First-principles data

Task: estimate the PBEsol + non-self-consistent spin-orbit coupling on rescaled r2SCAN geometries result for a free-standing [110] nanowire (d = 0.48 nm) of ditungsten nitride in #141 (9-atom W6N3 repeat unit, axial transport at 300 K) (remark: not checked against measurements; partly reconstructed from the ideal cut; functionals differ widely on its moments).
Answer: ballistic conductance (Fermi level shifted by -0.2 eV) 1.68 G₀, ballistic conductance (Fermi level shifted by -0.1 eV) 1.06 G₀, ballistic conductance (Fermi level shifted by +0.1 eV) 1.13 G₀ and ballistic conductance (Fermi level shifted by +0.2 eV) 0.424 G₀

Task: estimate the PBEsol on rescaled r2SCAN geometries result for a free-standing [100] nanowire (d = 0.76 nm) of Cu3Al in #59 (16 atoms per axial period (Al4Cu12), b longer than a, at 300 K, conduction along the wire axis) (remark: not checked against measurements).
Answer: ballistic conductance 5.19 G₀, ballistic conductance per cross-sectional area 0.878 ×10¹⁵ S/m², ratio to the bulk's ballistic conductance per area 0.832 and ratio to the bulk's conductivity (at the same constant relaxation time) 0.775

Q: What does DFT (r2SCAN) give for a free-standing [110] nanowire (d = 0.97 nm) of osmium monosilicide in #221 (24-atom Os12Si12 repeat unit, axial transport at 300 K) (remark: not checked against measurements)?
A: The ballistic conductance is 6.98 G₀, the ballistic conductance per cross-sectional area is 0.738 ×10¹⁵ S/m², the ratio to the bulk's ballistic conductance per area is 1.61 and the ratio to the bulk's conductivity (at the same constant relaxation time) is 0.834.

Task: estimate the PBEsol on rescaled r2SCAN geometries result for a free-standing [110] nanowire (d = 1.84 nm) of titanium(III) nitride in #225 (84-atom Ti42N42 repeat unit, axial transport at 300 K) (remark: not checked against measurements; the k-mesh may miscount a channel).
Answer: ballistic conductance (Fermi level shifted by -0.2 eV) 10.8 G₀, ballistic conductance (Fermi level shifted by -0.1 eV) 11.4 G₀, ballistic conductance (Fermi level shifted by +0.1 eV) 14.2 G₀ and ballistic conductance (Fermi level shifted by +0.2 eV) 14.3 G₀